{"formula": "orthorhombic PtSi", "xc": "r2SCAN", "unit cell dimension a [Å]": 5.612, "lattice constant b [Å]": 3.611, "length of lattice vector c [Å]": 5.959, "ρ_calc [g/cc]": 12.28, "average distance from each atom to its closest neighbor [Å]": 2.418, "minimum distance from Pt to its nearest neighbors [Å]": 2.418, "lab value": "a = 5.93 Å (oP8, on the paper's own axes), density 12.4 g/cm³ (300 K)"}
{"formula": "manganese nickel niobium oxide Mn2NiNb2O8", "sg": "#15", "xc": "PBE+U", "unit cell dimension a [Å]": 19.20, "lattice constant b [Å]": 6.112, "length of lattice vector c [Å]": 5.277, "conventional unit cell angle β [deg]": 90.30}